C10H6Cl6HgN2 (space group P-4b2, no. 117) by r²SCAN+rVV10 => nearest neighbours (C–H) 1.08 Å, nearest neighbours (C–N) 1.33 Å, nearest neighbours (C–C) 1.39 Å, nearest neighbours (C–Cl) 1.73 Å, nearest neighbours (Hg–N) 2.38 Å, nearest neighbours (H–Cl) 2.59 Å
Tb3Au5Zn (space group Cmcm) by DFT-r2SCAN => nearest neighbours (Au–Zn) 2.67 Å, nearest neighbours (Tb–Au) 2.92 Å
LaScRu (space group P4/nmm, no. 129) by DFT-r2SCAN => nearest neighbours (La–Ru) 2.43 Å, nearest neighbours (Sc–Ru) 2.79 Å
TiNbPd14 (space group P4/mmm) by DFT-r2SCAN => nearest neighbours (Pd–Pd) 2.72 Å, nearest neighbours (Ti–Pd) 2.72 Å, nearest neighbours (Nb–Pd) 2.73 Å
K2LiCuCl6 (space group P21/c) by r²SCAN+rVV10 => nearest neighbours (Cu–Cl) 2.20 Å, nearest neighbours (Li–Cl) 2.25 Å, nearest neighbours (K–Cl) 3.13 Å
C18H17ClFNOS (space group P2_1, no. 4) by r²SCAN+rVV10 => nearest neighbours (C–Cl) 1.73 Å, nearest neighbours (C–S) 1.80 Å
Mg23Ga6 (space group Fm-3m, no. 225) by DFT-r2SCAN => nearest neighbours (Mg–Ga) 2.70 Å, nearest neighbours (Mg–Mg) 2.98 Å
Cs2KLiTe2 (space group Ibam, no. 72) by r²SCAN+rVV10 => nearest neighbours (Li–Te) 2.98 Å, nearest neighbours (K–Te) 3.37 Å, nearest neighbours (Cs–Te) 3.76 Å